Computed values

| formula | space group | system | theory | result | measured |
|---|---|---|---|---|---|
| tetragonal rutile tin dioxide | - | biaxially strained by -2.25% in the (100) plane | TASK | theoretical E_g (direct) 3.054 eV | SnO2 (P42/mnm): band gap = 3.7 eV (n-type) |
| orthorhombic silicon monosulfide | Imma | - | GW (G0W0 from HSE06) | theoretical E_g (direct) 1.580 eV | - |
| orthorhombic C2N2Te3 | Pnma | - | rVV10 | theoretical E_g (direct) 1.278 eV | - |
| monoclinic Ca2Si3O8 | C2/m | +1% (001) biaxial strain, out-of-plane dimension fixed | B3PW91 | theoretical E_g (direct) 6.802 eV; median of the optical transition energies 14.72 eV | - |
| monoclinic SrCa5Te6 | C2/m | - | HSE06 | theoretical E_g (direct) 3.077 eV; hole effective mass (harmonic mean over directions) 0.335 m0 | - |
| monoclinic C6Br6 | P21/c | - | HSE06+D3 | theoretical E_g (direct) 3.677 eV; hole effective mass (harmonic mean over directions) 2.267 m0 | - |
| Cd4S3Se | Pm | - | TASK | theoretical E_g (direct) 2.392 eV | - |
| rorisite (CaFCl) | P4/nmm | -1.2% biaxial strain in the (001) plane | LDA | theoretical E_g (direct) 5.402 eV | - |
| monoclinic C8H4N2 | P21/c | under 0.5 GPa | DD-RSH-CAM | theoretical E_g (direct) 5.767 eV | - |
| Mg4SSe3 | Amm2 | +1.2% biaxial strain in the (001) plane | HSE06 | theoretical E_g (direct) 3.593 eV; hole effective mass (harmonic mean over directions) 0.660 m0; strain-induced change in total energy 1.062 meV/atom; average in-plane stress (tensile positive) 0.558 GPa | - |
| corundum-type gallium(III) oxide | - | biaxially strained by +1.2% in the (10-10) plane | vdW-DF-cx | theoretical E_g (direct) 2.785 eV | unstrained Ga2O3 (α (corundum), R-3c): smallest direct gap = 5.3 eV |
| trigonal Al3B5P5As3 | P3m1 | - | HSE06 | theoretical E_g (direct) 0.994 eV | - |
| monoclinic La2ScInO6 | P21/c | - | GW (G0W0 from r²SCAN) | theoretical E_g (direct) 5.455 eV | - |
| rhombohedral B2AsBi | R3m | - | LDA | theoretical E_g (direct) 0.215 eV | - |
| orthorhombic tin monoxide | Pmn21 | -1.5% (100) biaxial strain, out-of-plane dimension fixed | RS-DDH | theoretical E_g (direct) 2.713 eV | unstrained SnO (P4/nmm): smallest direct gap = 2.27 eV |
| K6ZnCdH10 | I-42m | -1% biaxial strain in the (001) plane | HSE06@PBE | theoretical E_g (direct) 4.720 eV | - |
| monoclinic C14H8Se2 | P21/c | +2% (100) biaxial strain, out-of-plane dimension fixed | evGW@r²SCAN | theoretical E_g (direct) 4.705 eV | - |
| imiterite Ag2HgS2 | - | - | PBEsol | theoretical E_g (direct) 0.495 eV | - |
| Hf3ZrNi4Ga2Sb2 | C2 | -1.2% uniaxial strain along [001] | r2SCAN | theoretical E_g (direct) 0.540 eV | - |
| rhombohedral ordered Hg0.25Zn0.75Se0.75Te0.25 | R3m | - | HSE06 | theoretical E_g (direct) 1.109 eV | - |
| tetragonal ScSiGeTaO8 | I-4m2 | biaxially strained by +2.4% in the (001) plane | PBEsol | theoretical E_g (direct) 3.944 eV | - |
| tetragonal YGa2AlN4 | I-4 | - | DD-RSH-CAM | theoretical E_g (direct) 4.039 eV | - |
| monoclinic Hf2Ag2ZnF14 | C2/m | under 7.5 GPa | r2SCAN | theoretical E_g (direct) 0.944 eV | - |
| triclinic C24H12Br6 | P-1 | - | HSE06+D3(BJ) | theoretical E_g (direct) 1.923 eV | - |